PBEsol ΔSCF on HSE06 geometries predicts that a Si atom (bonded to 3 C at 1.94 to 1.96 Å; 0.0 Å from the defect's centre; 0.2 Å into the 4H-SiC from the interface) at a Si dangling bond (backed by three C) (charge -1; 0.2 Å into the 4H-SiC from the interface) in a stack of SiO$_{2}$ on (1$\bar{1}$00)-oriented SiC (4H polytype) (remark: atoms' shifts narrowly missed their lab check; one small model of the interface; the frozen core made Si's shifts 12% too large in test molecules) has a Si 2p binding energy shift with respect to the average in the interior of defect-free 4H-SiC of -2.10 eV, a silicon 2p chemical shift excluding final-state screening, referred to the average photoemission line inside the defect-free SiC (4H polytype) of -1.97 eV and a total minus initial-state Si 2p core-level shift, both referenced to the mean line inside defect-free 4H-SiC of -0.13 eV.
HSE predicts that Al on Si's site next to interstitial Li in α-quartz SiO2 (P3221) (charge +1, spin 1/2, about C1 symmetry, nucleus: Si with 4 O at 1.60 to 1.64 Å, 3.85 Å from the atom with the most spin) (remark: HSE06, which gave the structure, may spread the hole too far) has a net unpaired spin inside the atomic Voronoi polyhedron of -0.001 electrons, a site-projected net spin of s character (PAW sphere) of -0.001 electrons, a p-projected spin magnetization within the atom's PAW sphere of -0.001 electrons and an integrated d spin density inside the atomic PAW sphere of 0.001 electrons.
PBEsol + harmonic transition-state theory on rescaled r²SCAN geometries and vibrations predicts that C migration by the interstitial mechanism in WN (Pm-3m) (on the way C takes a site of N and pushes that atom out) (remark: not checked against measurements; a lower path may have been missed; reaching this path from the most stable site may cost more) has a base-10 logarithm of the diffusivity D (m²/s) at 100 °C of -79.9, a base-10 logarithm of the diffusivity D (m²/s) at 400 °C of -46.6, a base-10 logarithm of the diffusivity D (m²/s) at 800 °C of -31.1, an Arrhenius activation energy E$_{a}$ of diffusion at 400 °C of 5.54 eV and a log10 of the diffusion pre-exponential factor D$_{0}$ (m²/s) at 400 °C of -5.1.
RPBE gives interfacial diffusion of Ru along the Ti-terminated Cu(111)–TiN(111) coincidence boundary (matched at 4:3 surface cells, rotated by 30°, TiN strained by -2.4% and -2.4%) (remark: the same calculation in r2SCAN missed its lab check; an idealized interface; may depend on the cell's width) an excess energy of interstitial or interstitialcy Ru over the most favorable Ru state there of 2.55 eV.
r²SCAN+rVV10 gives a free-standing Hf$_{0.5}$Zr$_{0.5}$O$_{2}$ slab (parent phase: monoclinic P21/c, orientation: (011), cation layers: 8) (Hf and Zr in alternate planes, with 1 NH3 taken up on each face per 38 Å² cell) (remark: not checked against measurements; sensitive to the arrangement of H) an effective co-ordination number of cation layer 1, counting inwards from the face whose vacuum level is higher of 5.8, an effective co-ordination number of cation layer 2, counting inwards from the face whose vacuum level is higher of 6.6, an effective co-ordination number of cation layer 3, counting inwards from the face whose vacuum level is higher of 6.8, an effective co-ordination number of cation layer 4, counting inwards from the face whose vacuum level is higher of 6.7, an effective co-ordination number of cation layer 5, counting inwards from the face whose vacuum level is higher of 6.7 and an effective co-ordination number of cation layer 6, counting inwards from the face whose vacuum level is higher of 6.8.
r²SCAN+rVV10 gives the band of the C-C stretch of CH3 bonded to C (mixed with the C-C stretch of CH2 bonded to C and Si; one mode per cell) at the reacting site after the step O-H* + Si(nPr)Cl3 → O-Si(nPr)Cl2* + HCl on hydroxylated α-Al$_{2}$O$_{3}$(0001) (15.3 bridging OH/nm²) (1.4 nm² cell) (remark: not checked against measurements; the product may have lower forms) an absolute IR intensity A per cell (E-field perpendicular to the surface) of 0.5 km/mol.
r²SCAN ΔSCF on r²SCAN+rVV10 geometries predicts that a C atom (bonded to 2 H and C, and to Ta of the surface; one of 2 alike) of intact adsorbed C2H4 on clean cubic TaN(100) in a distorted geometry (coverage 0.65 per nm²) (remark: not checked against measurements; the thin slab distorts; the surface is metastable, as it has a lower form; the slab is probably too thin, so it may be 0.4 eV off) has an E$_{B}$(C 1s) + Φ(adsorbate-free surface) − E$_{B}$(C 1s, C bonded to 2 H and C in C$_{2}$H$_{4}$ gas) of -4.37 eV, an initial-state component of the C 1s binding-energy shift with respect to C bonded to 2 H and another C in the free C$_{2}$H$_{4}$ molecule (vacuum-referenced by adding the adsorbate-free surface's work function) of -1.29 eV and a final-state contribution ΔE$_{final}$ to the C 1s BE shift from C bonded to 2 H and C in gaseous C$_{2}$H$_{4}$ (vacuum-referenced by adding the adsorbate-free surface's work function) of -3.08 eV.
r²SCAN predicts that the complex formed by O-site F and a Zn-site vacancy in wurtzite ZnO (P6$_{3}$mc, #186) (net spin 1 μB at charge 0 and 0 μB at charge -1) (remark: this method missed its lab check) has a (0/-1) level relative to the valence band maximum of 0.27 eV and a (0/-1) level's depth below the conduction band minimum of 0.99 eV.
rev-vdW-DF2 predicts that the reaction Rh(EtCp)(chd)* → Rh(cyclo[C(CHCH3)CHCHCHCH])(chd)* + H* on Rh(111) precovered with 7.6 CO per nm² (1.57 nm² cell, chd: 1,3-cyclohexadiene) has a transition-state C–H bond length for the bond being broken of 1.53 angstrom, an imaginary frequency of the transition state (magnitude, rigid slab) of 923 1/cm, a net adsorbate charge at the transition state from Bader analysis of 0.61 e and a ZPE correction to E$_{a}$,fwd of -0.14 eV.
HSE06-D3//r²SCAN+rVV10 predicts that SiH2Cl2 adsorbed on hydroxylated monoclinic ZrO2(-111), with 2.3 terminal OH, 2.3 bridging OH and 2.3 H2O per nm² (coverage 0.75 per nm², reacted: split into SiH2 (on O) and 2 × Cl (on Zr), 2 Si-Cl bonds opened) (remark: not checked against measurements; other products may be lower) has an adsorption energy with surface reaction, referenced to the gas-phase molecule (exothermic negative) of -2.19 eV.
RPBE//rev-vdW-DF2 gives the reaction Ni(iPr-amd)* + H* → Ni* + HiPr-amd* on Al-terminated NiAl(100) (HiPr-amd: N,N'-diisopropylacetamidine, iPr-amd: N,N'-diisopropylacetamidinate) an E$_{a}$ relative to separately adsorbed reactants of 1.28 eV.
r²SCAN+rVV10 gives the removal of one surface atom as InH3(g) on clean InP(110) surface after uptake of 10.9 H atoms/nm² (1.47 nm² cell) (remark: not checked against measurements; a rebuilt layer, which a real surface needn't reach; an upper bound) a ΔE$_{rem}$ (minimum over sites found, any ligands supplied by the surface) of 2.65 eV.
rev-vdW-DF2 predicts that the reaction MoH2(EtCp)2* → MoH2(EtCp)* + (EtCp)* on Mo(110) precovered with 9.1 O per nm² (1.75 nm² cell) (remark: this method missed its lab check on clean surfaces' barriers) has a TS energy vs. gas-phase reactant of -3.34 eV and a transition-state destabilisation relative to the clean surface, both energies referenced to the gas (positive = less stable) of 1.07 eV.
r²SCAN gives SiC (P6$_{3}$mc, #186) (wurtzite structure, in shear on (0001) along [2-1-10], other stresses relaxed) a separation of the silicon–carbon neighbours most extended by the load when sheared to 17.5% strain of 1.942 angstrom, a separation of the silicon–carbon neighbours most extended by the load when sheared to 21% strain of 1.955 angstrom, a separation of the silicon–carbon neighbours most extended by the load when sheared to 24.5% strain of 1.968 angstrom, a separation of the silicon–carbon neighbours most extended by the load when sheared to 28% strain of 1.980 angstrom, a separation of the silicon–carbon neighbours most extended by the load when sheared to 31.5% strain of 1.988 angstrom and a separation of the silicon–carbon neighbours most extended by the load when sheared to 35% strain of 1.995 angstrom.
HSE06 on r²SCAN geometries gives an O atom (bonded to 3 Ga at 1.87 to 2.19 Å) in amorphous GaZnO_x (Ga/Zn = 5/1) (defect-free, quenched sample 8) (remark: such values missed their lab check; a learned potential made the glass) a ¹⁷O NMR quadrupolar coupling parameter C_Q of 4.39 MHz.
r²SCAN gives a Zr atom (bonded to 6 O at 2.07 to 2.33 Å and 1 N at 2.35 Å; bonded to the added N; 3.0 Å into the monoclinic ZrO2(010) from the electrode's outer plane) at N on O's site (0.7 Å outside the electrode's outer plane) in a stack of monoclinic ZrO$_{2}$(010) slab contacted on both sides by TiN(001), with a surplus of 5.5 O atoms nm⁻² (remark: one small model of the interface; includes a wider rearrangement of the stack; atoms move off their sites) a Zr Bader charge (ground state) of 2.64 e and a screening charge (electrons gained) on the core-hole atom in bands within roughly 1 eV of E$_{F}$ of 0.55.
PBEsol on HSE06 geometries predicts that the complex formed by O-site F and Hf-site Y in polar orthorhombic HfO$_{2}$ (Pca2$_{1}$, #29) (charge -1, spin 1/2, on the O site with 3 Hf at a mean 2.10 Å, about C1 symmetry, nucleus: Hf with 7 O at 2.04 to 2.27 Å, 5.75 Å from the atom with the most spin) (remark: this charge is never the stable one; the electron may be partly the host's own) has a net unpaired spin inside the atomic Voronoi polyhedron of 0.004 electrons.
HSE06 on r²SCAN geometries gives an O atom (bonded to 1 In and 2 Ga; 2.96 Å from the defect) at an O vacancy holding one H (charge +1; as H on metal; the missing O was bonded to 1 In and 2 Ga; nearest metals Ga at 1.7 Å, In at 2.7 Å, Ga at 2.9 Å, Ga at 3.0 Å and Zn at 3.1 Å) in amorphous 1:2:1 indium-gallium-zinc oxide (remark: such values missed their lab check; a learned potential made the glass) a ¹⁷O NMR quadrupolar coupling parameter C_Q of 5.98 MHz.
harmonic transition-state theory on rev-vdW-DF2 predicts that the reaction CH3CH2CH2CH* → CH3CH2CH2C* + H* on Al/Cu-terminated θ-CuAl2(101) (remark: this method missed its lab check on barriers) has a decadic logarithm of the forward rate coefficient in s⁻¹ at 200 °C of 1.9, a decadic logarithm of the forward rate coefficient in s⁻¹ at 300 °C of 3.9, a decadic logarithm of the forward rate coefficient in s⁻¹ at 400 °C of 5.2 and a log₁₀(k_−1/s⁻¹), reverse step, per site with θ = 1 for each reacting adsorbate, T = 300 °C of 6.7.
PBEsol ΔSCF on HSE06 geometries predicts that an Al atom (bonded to 4 O at 1.76 to 1.81 Å; 2.6 Å from the defect's centre; 3.3 Å into the amorphous Al2O3 from the interface) at an O vacancy (charge +2; 5.2 Å into the amorphous Al2O3 from the interface) in a stack of amorphous SiO$_{2}$ with an amorphous Al$_{2}$O$_{3}$ overlayer (remark: atoms' shifts narrowly missed their lab check; one small model of the interface; includes a wider rearrangement of the stack; the frozen core made Al's shifts 12% off in test molecules) has an Al 2p BE shift (reference: mean peak position inside the amorphous Al$_{2}$O$_{3}$, defect absent) of 0.83 eV, an Al 2p initial-state shift with respect to the average binding energy in the interior of the amorphous Al$_{2}$O$_{3}$ without the defect of 0.77 eV and a screening contribution to the Al 2p binding-energy shift with respect to the average inside the a-Al$_{2}$O$_{3}$ without the defect of 0.06 eV.
PBEsol on HSE06 geometries predicts that Ga-site Fe in β-Ga$_{2}$O$_{3}$ (charge -1, spin 2, on the Ga site with 6 O at a mean 2.00 Å, about Cs symmetry, nucleus: Ga with 4 O at 1.80 to 1.88 Å, 3.28 Å from the atom with the most spin, mean of 2 alike) (remark: rough, as it's sensitive to the k-mesh; the isotropic part lacks core polarization) has a gallium-69 contact hyperfine constant of 8.54 MHz and a ⁶⁹Ga anisotropic hyperfine parameter b (A∥ = a + 2b) of 0.53 MHz.
r²SCAN predicts that an In atom (bonded to 5 O; to 6 O without the defect; 3.77 Å from the defect) at interstitial H (charge -1; as a hydroxyl; nearest metals Zn at 2.2 Å, Zn at 2.4 Å, Zn at 2.5 Å, In at 2.7 Å and In at 2.7 Å) in amorphous InZnO_x (In/Zn = 1/2) (remark: not checked against measurements; a learned potential made the glass; metals trap two of the electrons, and in HSE06 such forms are almost never as stable as charge +1; includes a lasting rearrangement of the glass; without the cell's charged background, about 0.2 eV higher per unit of positive charge; with the core hole its sign may differ) has a ΔE$_{B}$(In 1s, initial state) with respect to the pristine-film In average of 0.34 eV and an In 1s BE shift (initial state only, same atom, defective minus pristine) of 0.45 eV.
PBEsol on HSE06 geometries predicts that Mn on Ge's site in rutile GeO2 (P42/mnm) (charge 0, spin 3/2, about D2h symmetry, nucleus: Ge with 6 O at 1.87 to 1.91 Å, 2.87 Å from the atom with the most spin, mean of 2 alike) has an e²qQ/h of ⁷³Ge of 15.4 MHz and a net unpaired spin inside the atomic Voronoi polyhedron of 0.008 electrons.
r²SCAN gives an O atom (neighbours Ga at 1.89 Å (which has 5 O), In at 2.14 Å (6 O), In at 2.18 Å (6 O), In at 2.48 Å (6 O)) in amorphous 2:1:1 indium-gallium-zinc oxide (defect-free, quenched sample 8) (remark: not checked against measurements; a learned potential made the glass) a ΔE$_{B}$(O 1s, initial state) with respect to the pristine-film O average of -0.05 eV.